Computed values

Al$_5$CoCr (space group P4/mmm, #123) by r2SCAN meta-GGA → calculated band gap 0.0 eV